Simulation summary

| Formula | Space group | Case | Method | Computed band gap [eV] |
|---|---|---|---|---|
| O4TiW | - | (110)-oriented film, film thickness ca. 7 Å, Miller indices {100} in the underlying tetragonal lattice, Se substitution at the outermost O positions | HSE06 hybrid DFT | 0.62 |
| orthorhombic AsBiNi4Sb2Zr3 | No. 23 | - | r2SCAN0 | 1.34 |
| orthorhombic In2Ti (100) | No. 65 | 8.5 Å thick film | DFT (PBEsol) | 0.00 |
| monoclinic FeNi | No. 10 | - | HSEsol | 0.00 |